Simulation summary

Q: What does DFT-r2SCAN give for B2 RhGa?
A: The lightness (L*) is 73, the redness (a*) is -4, the CIELAB b* is -2 and the chroma (C*$_{ab}$) is 5.

Task: estimate the DFT-r2SCAN result for Ti$_{4}$VIr$_{3}$ in Pmmm, #47.
Answer: lightness (L*) 81, redness (a*) -1, CIELAB b* 7 and chroma (C*$_{ab}$) 7

Q: What does r2SCAN+rVV10 give for Ba3Pd4Bi2As2 in P-3m1?
A: The lightness (L*) is 71, the redness (a*) is -4, the CIELAB b* is -1 and the chroma (C*$_{ab}$) is 4.

Q: What does DFT-r2SCAN give for Hf$_{6}$IrSb$_{2}$ in P-62m, #189?
A: The lightness (L*) is 78, the redness (a*) is 1, the CIELAB b* is 3 and the chroma (C*$_{ab}$) is 3.